Computed values

1. amorphous Al2O3, reaction Al-O + NH3 → Al-NH2 + H-O of one molecule with one Al-O bond, at one 1.82 Å bond picked as typical, with the attacked Al bonded to 5 O, and the leaving O to 3 Al at angles of 118° and 132° to the bond: PBE0-D3(BJ) on r2SCAN+rVV10 geometries (remark: a learned potential made the glass) theoretical band gap at Γ of the host cell before the molecule is added 6.23 eV, theoretical Γ–Γ gap of the periodic cell at the reactant-complex geometry 6.25 eV
2. the gas-phase ion-pair formation e⁻ + SnMe2(iPr) → SnMe2⁻ + iPr⁺ + e⁻: r2SCAN-D4//ωB97X-D3(BJ) (remark: not checked against measurements) thermodynamic threshold (T = 0 K) 7.79 eV
3. silicon (100) surface, 2×1 dimer reconstruction, with one hydrogen atom on each dimer atom, reaction Si-H* + SiHCl3 → Si-SiHCl2* + HCl, 1.18 nm² supercell, gas pressure 10 Pa: transition-state theory on optB88-vdW//r2SCAN+rVV10 (remark: r2SCAN+rVV10 missed its lab check on sticking probabilities; with estimated vibrations) log10 of the net rate per site in s⁻¹ at 150 °C, for this reaction in the absence of competing ones -16.8, log10 of the net rate per site in s⁻¹ at 250 °C, for this reaction in the absence of competing ones -13.5, log10 of the net rate per site in s⁻¹ at 350 °C, for this reaction in the absence of competing ones -11.2, log10 of the net rate per site in s⁻¹ at 450 °C, for this reaction in the absence of competing ones -9.6
4. monoclinic ZrO₂, complex of chlorine incorporated on the oxygen sublattice and interstitial hydrogen, q = 0, 3-fold coordinated O site, host O–Zr bond lengths 2.05–2.16 Å: r2SCAN meta-GGA (remark: such values missed their lab check) initial-state O 1s ΔBE referenced to the defect-free host (1 atom, distance to defect center 3.4 Å, algebraic minimum over 2 nonequivalent sites at that distance) -0.13 eV, initial-state O 1s core-level binding energy shift relative to the pristine crystal for an atom 3.4 Å from the defect center (higher value of 2 inequivalent site types at that distance) 0.10 eV, initial-state ΔBE(O 1s) vs. defect-free crystal (single atom at r = 3.7 Å from defect center) -0.13 eV, initial-state ΔBE(O 1s) vs. defect-free crystal (single atom at r = 3.8 Å from defect center) 0.02 eV, initial-state O 1s ΔBE referenced to the defect-free host (1 atom, distance to defect center 4.4 Å, algebraic minimum over 2 nonequivalent sites at that distance) 0.21 eV, initial-state O 1s core-level binding energy shift relative to the pristine crystal for an atom 4.4 Å from the defect center (higher value of 2 inequivalent site types at that distance) 0.29 eV
5. the reaction AlH2(CH3)* → AlH(CH3)* + H* on Al-terminated Al3Ti(110): harmonic transition-state theory on r2SCAN+rVV10//rev-vdW-DF2 (remark: the same calculation in rev-vdW-DF2 missed its lab check on barriers) log10 of the forward rate constant in s⁻¹ at 200 °C 9.5, log10 of the forward rate constant in s⁻¹ at 300 °C 10.3, log10 of the forward rate constant in s⁻¹ at 400 °C 10.8, log10 of the reverse rate constant in s⁻¹ at 300 °C, per site at unit coverages 10.4, log10 of the reaction probability per gas-surface collision at 300 °C 0.0
6. Si0.5Ge0.5(100)-(2×1), with one H on each dimer atom, reaction Si-H* + Hf(NMe2)4 → Si-NMe2* + HfH(NMe2)3 (Hf(NMe2)4 = tetrakis(dimethylamido)hafnium), 1.22 nm² cell: ωB97M-V//r2SCAN+rVV10 (remark: not checked against measurements; one random arrangement of the alloy) ΔE_rxn (separated reactants → separated products) 0.28 eV
7. clean W(110), reaction [CHO2]* + MoCl5 → Cl* + [CHO2]MoCl4* at a full inhibitor layer of HCOOH (bound by HCOOH → CHO2* + ½ H2; 7.4 per nm²), supercell area of 1.48 nm²: r2SCAN+rVV10 (remark: not checked against measurements) apparent activation energy relative to the separated reactants -0.46 eV, energy barrier with respect to the adsorbed state 1.53 eV, adsorbed-product state energy with respect to the isolated reactants -1.54 eV
8. a-InGaZnO₄ at a low density of 4.75 g/cm³, In atom (bonded to 4 O and 1 H; to 5 O without the defect; 2.12 Å from the defect) at interstitial H (charge -1; as H on metal; nearest metals Zn at 1.6 Å, In at 2.1 Å, Zn at 2.1 Å, Ga at 3.0 Å and In at 3.2 Å): r2SCAN meta-GGA (remark: such values missed their lab check, which had only other elements; a learned potential made the glass; usually not the lowest form at this charge) ¹¹⁵In NQCC (C_Q) -160 MHz, EFG asymmetry parameter η 0.85
9. adsorbed GeCl₄ on β-Si₃N₄(0001) with surface densities of 6.0 nm⁻² NH₂ and 6.0 nm⁻² NH, molecular adsorption, coverage 0.67 nm⁻²: HSE06-D3//r2SCAN+rVV10 (remark: not checked against measurements; a bond of the surface opens) E_ads (negative for stable adsorption) -0.75 eV
10. ZnO (P63mc), Br on O's site at the prismatic stacking fault on (11-20), with a shift of 1/2[1-101], charge +1: r2SCAN meta-GGA (remark: not checked against measurements) segregation energy at the site closest to the fault plane (negative = bound) -0.453 eV
11. clean Co(0001), surface Co atom (bonded to 9 Co, and to Cl of the adsorbate; level with the adsorbate-free surface's top heavy atom; one of 3 alike) beside reacted MoO2Cl2 (split into ClMoO2 (on Co) and Cl (on Co)), areal coverage of 1.19 per square nanometer: RPBE ΔSCF on r2SCAN+rVV10 geometries (remark: its lab check passed, but had no case like this; other products may be lower; about the mean of a spin-split line) binding energy offset of the cobalt 2p3/2 photoemission peak from the substrate's own peak -0.20 eV
12. amorphous indium gallium zinc oxide with an atomic ratio of In:Ga:Zn = 1:3:2, Zn atom (bonded to 4 O; 2.50 Å from the defect) at interstitial H (charge +1; as a hydroxyl; nearest metals Zn at 2.4 Å, Zn at 2.5 Å, In at 2.6 Å, Zn at 2.7 Å and Zn at 3.0 Å): LAK on r2SCAN geometries (remark: such values missed their lab check; a learned potential made the glass) ⁶⁷Zn NQCC (C_Q) -20.9 MHz
13. Si(OSiH₃)₃–CH₃ + HF₂⁻(aq) (Si–C cleavage, low-k SiCOH cluster model), 3 extra explicit H2O, [etchant] = 1 M, associative pathway: ωB97M-V/C-PCM//B3LYP-D4 (remark: this method missed its lab check) reactant-complex free energy at 25 °C, referenced to the free reactants 38.3 kJ mol⁻¹, Gibbs free energy of the first transition state (Si-F bond formation) relative to the separated reactants at 25 °C 62.3 kJ mol⁻¹, Gibbs free energy of the intermediate (adduct) relative to the separated reactants at 25 °C 56.0 kJ mol⁻¹, ΔG(isolated reactants → transition state 2) for Si–C cleavage accompanied by H transfer at 25 °C 171.1 kJ mol⁻¹, Gibbs free energy of the product complex relative to the separated reactants at 25 °C -84.8 kJ mol⁻¹
14. Cu (Fm3̄m), cleavage fracture on a (111) plane decorated with Zn_Cu substitutional defects, 4.52 Zn atoms/nm² (1 per 4 primitive surface cells), charge-neutral supercell, cleaved between atomic layers 2.06 Å apart: RPBE on rescaled r2SCAN geometries (remark: not checked against measurements) relaxed work of separation W_sep (both surfaces combined) 2.07 J/m²
15. w-AlN, nitrogen interstitial, charge +2, spin 1/2, about C1 symmetry, nucleus: Al with 4 N at 1.86 to 1.90 Å, 4.46 Å from the atom with the most spin: HSE06 hybrid DFT (remark: the isotropic part lacks core polarization) ²⁷Al Fermi contact coupling A_iso 5.28 MHz, ²⁷Al anisotropic hyperfine constant b (A∥ = a + 2b) 0.87 MHz
16. monoclinic Ga₂O₃, rhodium incorporated on the gallium sublattice, Wyckoff position 4i, 6-fold coordinated by O, average bond length 2.00 Å: DD-RSH-CAM minimum stable charge state 0.00 e